DFT results

hybrid DFT (HSE06) run on K₂Ca₂SbBi (P4mm), neutral K vacancy (V_K) (next to 1 Sb), 24-atom supercell finished: calculated largest eigenvalue gap in the neighborhood of the Fermi level = 1.484 eV, calculated HOMO-LUMO energy gap ΔEHL = 0.000 eV, total magnetic moment per cell = 1 μ_B, maximum atom-resolved spin moment = 0.254 μ_B
DFT (r2SCAN) run on La₃Ru₂Sn₇ (P2/m), In incorporated on the Sn sublattice (In_Sn) (site 3 of 4), 1/14 substitution finished: lattice parameter a = 4.738 Å, lattice parameter b = 4.687 Å, c-axis length = 14.23 Å, average distance from the dopant site to its 2 nearest neighbors = 2.642 Å, volumetric strain based on volume per atom = 0.105 %
hybrid DFT (HSE06) run on Ti₆AuGa₅ (Immm) finished: electronic density of states near the Fermi level (within about 0.4 eV) = 0.584 states/eV per atom
DFT (r2SCAN) run on Cr₂Co₃Ni₃ (Pmmm), Ag incorporated on the Ni sublattice (Ag_Ni) (next to 6 Co, 4 Cr and 2 Ni), 1/12 substitution (remark: doubtful: the cells may be in different spin or electronic states, so their differences needn't come from the stated change) finished: energy of substitution = 0.8 eV
DFT (PBEsol) run on (010)-oriented BeCd₂SeTe₂ surface (Imm2), 4.3 Å thick layer finished: conduction band minimum below the vacuum level = 3.3 eV
PET-OMAD-S (machine-learned potential) run on Na2CdSiS4 (I-42m) finished: elastic constant C44 = 10.44 GPa, highest phonon frequency at q = 0 for the cell used in the calculation = 490.6 1/cm, ν (Hill average) = 0.293, longitudinal sound velocity vl (polycrystalline) = 4.040 km s⁻¹, polycrystalline shear wave velocity = 2.187 km s⁻¹, θD^el = 266.6 K
rev-vdW-DF2 run on W₂S₃Te (P2/m), two-dimensional (2D) nanosheet, N = 2 layers finished: conduction band minimum below the vacuum level = 4.4 eV
DFT (PBEsol) run on Ca3Ag2Ge4 (C2/m), (010) surface, 8.7 Å film finished: calculated band gap Eg = 0.0 eV
hybrid DFT (HSE06) run on BaSrAu₄ (Immm) finished: calculated band gap Eg = 0.0 eV
r²SCAN+D3(BJ)-ATM run on VS₂N₃Br₂ (P1̄), neutral Br vacancy (Vac_Br) (1-fold site), 32-atom supercell finished: calculated largest eigenvalue gap in the neighborhood of the Fermi level = 0.424 eV, calculated HOMO-LUMO energy gap ΔEHL = 0.424 eV
DFT (r2SCAN) run on Sr₂YS₃ (P3̄m1), neutral Y vacancy (V_Y), 24-atom supercell finished: electronic density of states near the Fermi level (within about 0.4 eV) = 0.172 states/eV per atom
vdW-DF2 run on Cu₁₁Sb₃ (Pm), neutral Cu vacancy (V_Cu) (site 2 of 11), 28-atom supercell finished: electronic density of states near the Fermi level (within about 0.4 eV) = 0.268 states/eV per atom
r²SCAN+rVV10 run on Nb2VAu2 (I4/mmm), Mo substituting for V, 1 in 5 finished: electronic density of states near the Fermi level (within about 0.4 eV) = 0.652 states/eV per atom
SevenNet-0 (machine-learned potential) run on MgHgZnTe₃ (Cm) (remark: without LO-TO splitting) finished: highest phonon wavenumber at q = 0 (without LO–TO splitting) = 242 1/cm
hybrid DFT (HSE06) run on PtPd₃Al₃Ge (R3), Cu incorporated on the Pd sublattice (Cu_Pd), 1/12 substitution finished: electronic density of states near the Fermi level (within about 0.4 eV) = 0.239 states/eV per atom
PET-MAD-S 1.6 (machine-learned potential) run on (100)-oriented Hf₂TaNbGe₂ surface (Immm), 7.6 Å thick layer finished: specific surface energy = 2.4 J m⁻²